1. FePd3Sb8 [R-3]: DFT (r2SCAN) inverse volume compressibility 81.1 GPa